{"compound": "AsPt₂Se", "space_group": "P6̄m2, no. 187", "method": "r²SCAN+rVV10", "volume [Å³ per atom]": 18}
{"compound": "SbAsTe3", "space_group": "C2/m", "method": "r²SCAN+rVV10", "volume [Å³ per atom]": 31}
{"compound": "AlFe₇", "space_group": "Im3̄m, no. 229", "method": "r2SCAN", "volume [Å³ per atom]": 12}
{"compound": "Al₅S₂₁Y₉", "space_group": "R3, no. 146", "method": "HSE06", "volume [Å³ per atom]": 21}